orthorhombic YRuSn2 [Pbam, no. 55], spin polarization neglected / DFT (r2SCAN) / theoretical energy band gap 0.0 eV
orthorhombic Ca2AsN3 [Cmc2_1, no. 36] / DFT (r2SCAN) / ΔEf -0.8 eV per atom